Calculated properties

With LAK, we obtain for TbN in Fm-3m a length of lattice vector a of 4.967 Å. Experiment gives it a = 4.92 Å. Calculations on LiSrAlF6 (LiSAF) with r2SCANh yield a bulk modulus B of 67 GPa. With HSE06+D3, we obtain for BaTi4O9 in Pmmn a volume per atom of 12.1 Å^3/atom. With PBEsol, we obtain for spinel CdCr2Se4 in Fd-3m an E_f of -0.50 eV/atom.